Computed values

Calculations on MnCoNi2Al4 (P4/mmm) with RPA@PBEsol (remark: doubtful: it includes the strain energy of another functional's geometry) yield an enthalpy of mixing ΔH_mix from the P4/mmm end members MnNiAl2 and CoNiAl2 of 19.81 meV atom⁻¹.